First-principles data

r²SCAN-D4//ωB97X-D3(BJ) gives the gas-phase electron-impact dissociative ionization e + WFCl4 → WCl4⁺ + F + 2e (remark: not checked against measurements) a thermochemical threshold energy at 0 K of 12.46 eV.
RPBE//rev-vdW-DF2 gives the elementary step Rh(CH2CHCH2)2* + O* → Rh(CH2CHCH2)(CH2CHCH)* + OH* on Rh(111) (remark: this method puts whole depositions too far uphill) a reaction energy (each species adsorbed separately) of -0.05 eV.
LAK on r²SCAN geometries predicts that an O atom (neighbours Zn at 2.00 Å (which has 4 O), In at 2.13 Å (5 O), In at 2.14 Å (6 O); H at 2.27 Å; 2.27 Å from the defect) at interstitial H (charge 0; as H on metal; nearest metals Zn at 1.9 Å, In at 2.1 Å, In at 2.4 Å, Zn at 2.8 Å and In at 3.3 Å) in amorphous In-Ga-Zn oxide (In:Ga:Zn = 3:1:2) (remark: a learned potential made the glass; the structure isn't a minimum in HSE06; this form is never the stable one in HSE06) has a net s spin on the atom (in its PAW sphere) of 0.005 electrons and a net p spin on the atom (in its PAW sphere) of 0.161 electrons.
harmonic transition-state theory on r²SCAN+rVV10//rev-vdW-DF2 predicts that the elementary step CHCHO* + * → HCO* + CH* on Mo(321) (remark: the same calculation in rev-vdW-DF2 missed its lab check on barriers) has a log10 of the forward rate constant in s⁻¹ (200 °C) of 3.4, a log10 of the forward rate constant in s⁻¹ (300 °C) of 5.1, a log10 of the forward rate constant in s⁻¹ (400 °C) of 6.3 and a log10 of the backward rate constant in s⁻¹ (300 °C, per site at unit coverages) of 2.7.
LAK on r²SCAN geometries predicts that a Zn atom (bonded to 4 O; 3.23 Å from the defect) at an O vacancy holding one H (charge +1; as H on metal; the missing O was bonded to 2 In and 1 Ga; nearest metals Ga at 1.8 Å, In at 2.3 Å, In at 2.4 Å, Ga at 3.3 Å and Zn at 3.4 Å) in InGaZnO4 in a low-density amorphous state at 4.75 g/cm³ (remark: such values missed their lab check; a learned potential made the glass) has a quadrupole coupling C_Q of ⁶⁷Zn of 21.7 MHz.
r2SCAN gives sodium interstitial in amorphous Al2O3 (q = +1, EF = Eg/2 above the VBM, average of the lowest-energy sites of all cells) (remark: not checked against measurements; a learned potential made the glass) a solution energy (against bulk Na) of -1.55 eV and a solution energy (against a free Na atom) of -2.63 eV.
r²SCAN+rVV10 gives HNEt2 adsorbed on bare C54-TiSi2(001) (coverage 0.64 per nm², intact) (remark: the thin slab distorts; the surface is metastable, as it has a lower form) a shortest bond from adsorbate N to surface Ti of 2.30 Å, a largest change in C-N bond length on adsorption of 0.038 Å and a largest change in C-H bond length on adsorption of -0.014 Å.
PBEsol gives polar orthorhombic (Pca21) HfO2 with Gd on 12.5% of the cation sites and compensating vacancies on 3.12% of the O sites ((001) thin film under 0% biaxial strain, one quasirandom Hf28Gd4O62 supercell) (remark: not checked against measurements) a lattice constant a of 5.250 Å, a lattice constant b of 5.063 Å and a lattice constant c of 5.115 Å.